DFT results

[GGA-PBEsol] TaVS5 (Pm), at a pressure of 5 GPa: longest center-to-vertex distance in the S coordination polyhedron = 2.370 Å, relative volume change = -10.12 %
[GGA-PBE] Pb2ScTaS6 (C2/m), +1% uniaxial deformation along [100]: longest center-to-vertex distance in the S coordination polyhedron = 2.588 Å, average lateral strain = -0.352 %
[GGA-PBEsol] CsTlP2S6 (Imm2), (100) biaxial strain, ε = -1.2%: longest center-to-vertex distance in the S coordination polyhedron = 2.145 Å, εzz (z normal to the (100) plane) = 0.362 %
[PBE+D3(BJ)] HfZrSn2S8 (Pm), (001) biaxial strain, ε = -1%: longest center-to-vertex distance in the S coordination polyhedron = 2.650 Å, εzz (z normal to the (001) plane) = 0.839 %
[PBE+D3(BJ)] WSnS4 (Pmma), +1% uniaxial deformation along [010]: longest center-to-vertex distance in the S coordination polyhedron = 2.435 Å, average lateral strain = -0.816 %
[GGA-PBEsol] RbSO2F (P21/m), (001) biaxial strain, ε = -1%: longest center-to-vertex distance in the S coordination polyhedron = 1.476 Å, εzz (z normal to the (001) plane) = 0.494 %
[PBE+D3(BJ)] Mo2S3Se (Imm2): longest center-to-vertex distance in the S coordination polyhedron = 2.407 Å
[GGA-PBEsol] NiTi2S2Se2 (Cm), -1% uniaxial strain along [100]: longest center-to-vertex distance in the S coordination polyhedron = 2.484 Å, average lateral strain = 0.258 %
[GGA-PBE] CuZnS2 (Pmc21), -0.75% uniaxial deformation along [100]: longest center-to-vertex distance in the S coordination polyhedron = 2.350 Å, average lateral strain = 0.259 %
[r2SCAN+D3(BJ)] W2Mo2S3Se5 (Cm), -1% biaxial strain in the (100) plane: longest center-to-vertex distance in the S coordination polyhedron = 2.414 Å, εzz (z normal to the (100) plane) = 0.423 %
[r²SCAN] Ga4S3Te3 (Immm), at a pressure of 1 GPa: longest center-to-vertex distance in the S coordination polyhedron = 2.813 Å, relative volume change = -1.871 %
[PBE+D3(BJ)] ScHS2 (Cmc21): longest center-to-vertex distance in the S coordination polyhedron = 2.604 Å
[GGA-PBE] Ta3S2 (Aem2), (100) biaxial strain, ε = +1.5%: longest center-to-vertex distance in the S coordination polyhedron = 2.545 Å, εzz (z normal to the (100) plane) = -0.720 %
[GGA-PBE] Zn4S3Te (Cm), at a pressure of 8 GPa: longest center-to-vertex distance in the S coordination polyhedron = 2.338 Å, relative volume change = -10.09 %
[PBE+D3(BJ)] Hf2ZrS6 (C2/m), (001) biaxial strain, ε = -3%: longest center-to-vertex distance in the S coordination polyhedron = 2.563 Å, εzz (z normal to the (001) plane) = 1.656 %
[GGA-PBE] PbHg4S5 (Imm2), (100) biaxial strain, ε = -1%: longest center-to-vertex distance in the S coordination polyhedron = 2.876 Å, εzz (z normal to the (100) plane) = 1.064 %